Calculated properties

Q: What does r²SCAN give for Ti₃In in I4/mmm?
A: The DOS near EF (about ±0.2 eV) is 0.799 states/eV per atom and the ⟨vF⟩ is 2.715 10⁵ m/s.

Task: estimate the r2SCAN+SOC result for the (001) surface plane of Ta₂WGe₆ in C222 (20.1 Å thick layer).
Answer: DOS near EF (about ±0.2 eV) 0.440 states/eV per atom

Task: estimate the PBEsol result for a thin (0001)-oriented layer of Ti₂W₃ (slab thickness ca. 9 Å, Miller indices {111} in the underlying cubic lattice, Ta substitution at the outermost Ti positions).
Answer: DOS near EF (about ±0.2 eV) 0.752 states/eV per atom

Q: What does r2SCAN+SOC give for ScTe₄ in P4/mcc?
A: The DOS near EF (about ±0.2 eV) is 0.338 states/eV per atom.

Q: What does r²SCAN give for the (110) surface of NiAg8 in I4/mmm (12.0 Å film)?
A: The DOS near EF (about ±0.2 eV) is 0.306 states/eV per atom.

Task: estimate the r²SCAN result for the (101̄0) surface plane of Ca₂YGa₆ in P6/mmm (19.0 Å thick layer).
Answer: DOS near EF (about ±0.2 eV) 0.454 states/eV per atom

Task: estimate the HISS result for the (110) surface plane of Ti₄AuIn₃ in P4/mmm (10.4 Å thick layer).
Answer: DOS near EF (about ±0.2 eV) 0.622 states/eV per atom

Q: What does HSE06 give for Y₂CoZn in P4/mmm?
A: The DOS near EF (about ±0.2 eV) is 0.430 states/eV per atom, the spin polarisation in the vicinity of the Fermi level is 15.68 % and the maximum site-projected spin moment is 1.672 μ_B.